Simulation summary

wurtzite AlN, antimony-for-nitrogen substitution (SbN), charge +3, spin 3/2, about C3v symmetry, nucleus: N with 4 Al at 1.82 to 1.91 Å, 3.42 Å from the atom with the most spin, mean of 3 alike; DD-PBE0 on HSE06 geometries (remark: the ground state is unsure); ¹⁴N isotropic hyperfine coupling constant 1.97 MHz; ¹⁴N anisotropic hyperfine constant b (A∥ = a + 2b) 0.98 MHz; ¹⁴N NQCC 0.26 MHz; atomic spin population (Voronoi partitioning) 0.052 electrons
hexagonal GaN, sulfur–vacancy complex (SN–VGa), charge -1, spin 1/2, about C1 symmetry, nucleus: N with 4 Ga at 1.95 to 1.96 Å, 2.97 Å from the atom with the most spin; r²SCAN on HSE06 geometries (remark: in a test radical the isotropic part was over 25% off the all-electron value); ¹⁴N isotropic hyperfine coupling constant 6.00 MHz; ¹⁴N anisotropic hyperfine constant b (A∥ = a + 2b) 2.30 MHz